{"formula": "PbGeP2O8", "sg": "#15", "case": "neutral Pb-on-P antisite defect, 48-atom cell, from the pure elements", "xc": "HSE", "remark": "doubtful: it includes the strain energy of another functional's geometry", "formation enthalpy [eV]": 10.0}
{"formula": "MgCd3B8", "sg": "P6/mmm", "xc": "LAK", "remark": "doubtful: it includes the strain energy of another functional's geometry", "heat of formation [eV atom⁻¹]": 0.4}
{"formula": "NbRb2O3F (100) surface", "sg": "#107", "case": "8.0 Å film", "xc": "r²SCAN", "theoretical band gap Eg [eV]": 3.8}
{"formula": "FeLa2NaO6", "sg": "#148", "case": "Ti-on-La substitution, 1 in 6", "xc": "HSE", "remark": "doubtful", "theoretical widest DOS gap near the Fermi level EF [eV]": 2.019}